First-principles data

amorphous Al$_2$O$_3$ film surface with an areal OH density of 7.2/nm², reaction O-H* + Ru(EtCp)(NC4H4) → O-Ru(NC4H4)* + EtCpH (Ru(EtCp)(NC4H4) = (ethylcyclopentadienyl)(pyrrolyl)ruthenium), surface cell area 1.11 nm², p = 10 Pa by transition-state theory on rev-vdW-DF2//r²SCAN+rVV10 (remark: this method missed its lab check on sticking probabilities; a lower path may exist; an upper limit; one patch of a glass that a learned potential made; the slab has a lower form; with estimated vibrations) -> log10(r$_{net}$ / s⁻¹) per site at 150 °C, competing reactions neglected -20.7, log10(r$_{net}$ / s⁻¹) per site at 250 °C, competing reactions neglected -13.5, log10(r$_{net}$ / s⁻¹) per site at 350 °C, competing reactions neglected -9.6, log10(r$_{net}$ / s⁻¹) per site at 450 °C, competing reactions neglected -8.0
amorphous SiO$_2$ film surface with an areal OH density of 4.1/nm², reaction O-H* + Ru(dmbd)(CO)3 → O-Ru(CO)3(dmbd·H)* (Ru(dmbd)(CO)3 = tricarbonyl(2,3-dimethylbutadiene)ruthenium) at a full inhibitor layer of butylphosphonic acid (bound by BuPO3H2 + OH* → PC4H10O3* + H2O; 3.4 per nm²), less one molecule per cell,, surface cell area 1.45 nm², p = 10 Pa by transition-state theory on HSE06-D3(BJ)//r²SCAN+rVV10 (remark: not checked against measurements; an unconfirmed saddle; one patch of a glass that a learned potential made; the product can fall back, so it assumes a further step that takes 1 s; the slab has a lower form; with estimated vibrations) -> log10(r$_{net}$ / s⁻¹) per site at 150 °C, competing reactions neglected -18.4, log10(r$_{net}$ / s⁻¹) per site at 250 °C, competing reactions neglected -17.6, log10(r$_{net}$ / s⁻¹) per site at 350 °C, competing reactions neglected -17.0
amorphous Si3N4 with 4.3 NH2 and 4.3 NH per nm², reaction N-H* + Ru(EtCp)2 → N-Ru(EtCp)* + EtCpH (Ru(EtCp)2 = bis(ethylcyclopentadienyl)ruthenium) at a full inhibitor layer of pivalic acid (bound by tBuCOOH + NH2* → C5H9O2* + NH3; 3.4 per nm²), less one molecule per cell,, 1.16 nm² cell, gas at 10 Pa by transition-state theory on HSE06-D3(BJ)//r²SCAN+rVV10 (remark: not checked against measurements; a higher saddle may lie on the way; its edge-sharing tetrahedra may be unusually reactive; one patch of a glass that a learned potential made; the slab has a lower form; with estimated vibrations) -> log10(r$_{net}$ / s⁻¹) per site at 150 °C, competing reactions neglected -43.4, log10(r$_{net}$ / s⁻¹) per site at 250 °C, competing reactions neglected -35.4, log10(r$_{net}$ / s⁻¹) per site at 350 °C, competing reactions neglected -29.9
Cu(111) (clean surface), reaction Ta(NMe2)5 → C10H29N5Ta* + H* (by C-H scission; Ta(NMe2)5 = pentakis(dimethylamido)tantalum), surface cell area 0.88 nm², p = 10 Pa by transition-state theory on r²SCAN+rVV10 (remark: this method missed its lab check on sticking probabilities; assumes that the H is carried off; crowded by its periodic images) -> log10(r$_{net}$ / s⁻¹) per site at 150 °C, competing reactions neglected 4.1, log10(r$_{net}$ / s⁻¹) per site at 250 °C, competing reactions neglected 4.0, log10(r$_{net}$ / s⁻¹) per site at 350 °C, competing reactions neglected 3.8, log10(r$_{net}$ / s⁻¹) per site at 450 °C, competing reactions neglected 3.4
Ru(0001) (clean surface), reaction [C5H14NSi]* + RuCpEt(CO)2 → Et* + [C5H14NSi]Ru(C5H5)(CO)2* (RuCpEt(CO)2 = dicarbonyl(cyclopentadienyl)(ethyl)ruthenium) at a full inhibitor layer of (dimethylamino)trimethylsilane (bound by SiMe3(NMe2) → SiC5H14N* + ½ H2; 1.9 per nm²), surface cell area 1.57 nm², p = 10 Pa by transition-state theory on r²SCAN+rVV10 (remark: not checked against measurements; from a constrained structure, not a true saddle; the final products' energy is unknown; with estimated vibrations) -> log10(r$_{net}$ / s⁻¹) per site at 150 °C, competing reactions neglected -35.7, log10(r$_{net}$ / s⁻¹) per site at 250 °C, competing reactions neglected -29.5, log10(r$_{net}$ / s⁻¹) per site at 350 °C, competing reactions neglected -25.2
W(110) (clean surface), reaction SiH(NMe2)3 → SiH(NMe2)2* + NMe2* (SiH(NMe2)3 = tris(dimethylamino)silane), surface cell area 1.13 nm², p = 10 Pa by transition-state theory on r²SCAN+rVV10 (remark: this method missed its lab check on sticking probabilities; with estimated vibrations) -> log10(r$_{net}$ / s⁻¹) per site at 150 °C, competing reactions neglected 4.3, log10(r$_{net}$ / s⁻¹) per site at 250 °C, competing reactions neglected 4.3, log10(r$_{net}$ / s⁻¹) per site at 350 °C, competing reactions neglected 4.2, log10(r$_{net}$ / s⁻¹) per site at 450 °C, competing reactions neglected 4.2
H-capped silicon (100)-(2×1) surface, one H on each atom of the dimers, reaction Si-H* + HfCpCl3 → Si-HfCl3* + CpH (HfCpCl3 = trichloro(cyclopentadienyl)hafnium), surface cell area 1.18 nm², p = 10 Pa by transition-state theory on r²SCAN+rVV10 (remark: this method missed its lab check on sticking probabilities; the saddle may be that of another motion; with estimated vibrations) -> log10(r$_{net}$ / s⁻¹) per site at 150 °C, competing reactions neglected -21.5, log10(r$_{net}$ / s⁻¹) per site at 250 °C, competing reactions neglected -17.7, log10(r$_{net}$ / s⁻¹) per site at 350 °C, competing reactions neglected -15.1, log10(r$_{net}$ / s⁻¹) per site at 450 °C, competing reactions neglected -13.2
native oxide of molybdenum, modeled as amorphous MoO$_3$ with 4.1 OH per nm², reaction O-H* + MoO2Cl2 → O-MoO2Cl* + HCl at a full inhibitor layer of (dimethylamino)trimethylsilane (bound by SiMe3(NMe2) + H* → SiC3H9* + C2H7N; 2.7 per nm²), surface cell area 1.46 nm², p = 10 Pa by transition-state theory on optB88-vdW//r²SCAN+rVV10 (remark: not checked against measurements; a surface atom is drawn up, over an unknown barrier; from a constrained structure, not a true saddle; one patch of a glass that a learned potential made; the products lie above the transition state; with estimated vibrations) -> log10(r$_{net}$ / s⁻¹) per site at 250 °C, competing reactions neglected 0.8, log10(r$_{net}$ / s⁻¹) per site at 400 °C, competing reactions neglected 0.4, log10(r$_{net}$ / s⁻¹) per site at 550 °C, competing reactions neglected 0.2
bare TiN(100), reaction benzotriazole → C6H4N3* + H* (by N-H scission, with the H going to the surface's N), 1.16 nm² cell, gas at 10 Pa by transition-state theory on optB88-vdW//r²SCAN+rVV10 (remark: r2SCAN+rVV10 missed its lab check on sticking probabilities; the product can fall back, so it assumes a further step that takes 1 s; with estimated vibrations) -> log10(r$_{net}$ / s⁻¹) per site at 150 °C, competing reactions neglected 0.4, log10(r$_{net}$ / s⁻¹) per site at 250 °C, competing reactions neglected 0.2, log10(r$_{net}$ / s⁻¹) per site at 350 °C, competing reactions neglected -1.7, log10(r$_{net}$ / s⁻¹) per site at 450 °C, competing reactions neglected -3.3
Mo(110) (clean surface), reaction MoO2Cl2 → MoO2Cl* + Cl* at a full inhibitor layer of acetic acid (bound by AcOH → C2H3O* + O* + ½ H2; 3.9 per nm²), surface cell area 1.54 nm², p = 10 Pa by transition-state theory on rev-vdW-DF2//r²SCAN+rVV10 (remark: not checked against measurements; the product can fall back, so it assumes a further step that takes 1 s; with estimated vibrations) -> log10(r$_{net}$ / s⁻¹) per site at 250 °C, competing reactions neglected -6.8, log10(r$_{net}$ / s⁻¹) per site at 400 °C, competing reactions neglected -7.4, log10(r$_{net}$ / s⁻¹) per site at 550 °C, competing reactions neglected -8.6
hydroxylated m-ZrO$_2$($\bar{1}$11), bridging OH coverage 4.5 nm⁻², reaction O-H* + Ru(tmm)(CO)3 → O-Ru(CO)3(tmm·H)* (Ru(tmm)(CO)3 = tricarbonyl(trimethylenemethane)ruthenium) at a full inhibitor layer of (dimethylamino)trimethylsilane (bound by SiMe3(NMe2) + H* → SiC3H9* + C2H7N; 3.0 per nm²), less one molecule per cell,, surface cell area 1.33 nm², p = 10 Pa by transition-state theory on r²SCAN+rVV10 (remark: not checked against measurements; the product can fall back, so it assumes a further step that takes 1 s; with estimated vibrations) -> log10(r$_{net}$ / s⁻¹) per site at 150 °C, competing reactions neglected -13.4, log10(r$_{net}$ / s⁻¹) per site at 250 °C, competing reactions neglected -13.4, log10(r$_{net}$ / s⁻¹) per site at 350 °C, competing reactions neglected -13.4
amorphous HfO$_2$ film surface with an areal OH density of 6.7/nm², reaction Hf(NMe2)4 → HfC8H24N4(H)* (in which the surface's O-H bond parts, with what it took from the surface in brackets; Hf(NMe2)4 = tetrakis(dimethylamido)hafnium) at a full inhibitor layer of methanesulfonic acid (bound by MeSO3H + OH* → CH3SO3* + H2O; 4.2 per nm²), surface cell area 1.19 nm², p = 10 Pa by transition-state theory on ωB97M-V//r²SCAN+rVV10 (remark: not checked against measurements; a product has no bond to the surface, and might desorb; one patch of a glass that a learned potential made; other bonds change too; the product can fall back, so it assumes a further step that takes 1 s; with estimated vibrations) -> log10(r$_{net}$ / s⁻¹) per site at 150 °C, competing reactions neglected -16.0, log10(r$_{net}$ / s⁻¹) per site at 250 °C, competing reactions neglected -16.3, log10(r$_{net}$ / s⁻¹) per site at 350 °C, competing reactions neglected -17.0
amorphous TiO$_2$ film surface with an areal OH density of 4.1/nm², reaction O-H* + Ru(tmm)(CO)3 → O-Ru(CO)3(tmm·H)* (Ru(tmm)(CO)3 = tricarbonyl(trimethylenemethane)ruthenium) at a full inhibitor layer of aniline (bound by aniline + OH* → C6H6N* + H2O; 2.7 per nm²), surface cell area 1.46 nm², p = 10 Pa by transition-state theory on r²SCAN+rVV10 (remark: not checked against measurements; an unconfirmed saddle; one patch of a glass that a learned potential made; other bonds change too; with estimated vibrations) -> log10(r$_{net}$ / s⁻¹) per site at 150 °C, competing reactions neglected -9.2, log10(r$_{net}$ / s⁻¹) per site at 250 °C, competing reactions neglected -7.7, log10(r$_{net}$ / s⁻¹) per site at 350 °C, competing reactions neglected -6.7
bare C54-TiSi2(001), reaction HfCl4 → HfCl3* + Cl* at a full inhibitor layer of trimethoxy(propyl)silane (bound by Si(nPr)(OMe)3 → SiC5H13O2* + CH3O*; 1.3 per nm²), 1.57 nm² cell, gas at 10 Pa by transition-state theory on rev-vdW-DF2//r²SCAN+rVV10 (remark: not checked against measurements; from a constrained structure, not a true saddle; the inhibitors move aside, over an unknown barrier; the slab has a lower form; with estimated vibrations) -> log10(r$_{net}$ / s⁻¹) per site at 150 °C, competing reactions neglected 4.2, log10(r$_{net}$ / s⁻¹) per site at 250 °C, competing reactions neglected 4.1, log10(r$_{net}$ / s⁻¹) per site at 350 °C, competing reactions neglected 4.1
amorphous InGaZnO4 with 6.9 OH per nm², reaction O-[C3H9Si]* + HfCl4 → O-HfCl3* + [C3H9Si]Cl at a full inhibitor layer of (dimethylamino)trimethylsilane (bound by SiMe3(NMe2) + H* → SiC3H9* + C2H7N; 3.4 per nm²), 1.16 nm² cell, gas at 10 Pa by transition-state theory on ωB97M-V//r²SCAN+rVV10 (remark: not checked against measurements; one patch of a glass that a learned potential made; the slab has a lower form; with estimated vibrations) -> log10(r$_{net}$ / s⁻¹) per site at 150 °C, competing reactions neglected -18.1, log10(r$_{net}$ / s⁻¹) per site at 250 °C, competing reactions neglected -15.0, log10(r$_{net}$ / s⁻¹) per site at 350 °C, competing reactions neglected -12.9